Q: What does DFT-r2SCAN give for La2ScMg in P4/mmm?
A: The Fermi-level density of states is 1.15 per eV per atom.

Q: What does DFT-r2SCAN give for TaNi2Ru in I4/mmm?
A: The Fermi-level density of states is 0.41 per eV per atom.

Task: estimate the DFT-r2SCAN result for La2Zn3Ge4 in Cmce.
Answer: Fermi-level density of states 0.37 per eV per atom

Q: What does DFT-r2SCAN give for Ru4Zn3 in I4/mmm?
A: The Fermi-level density of states is 0.59 per eV per atom.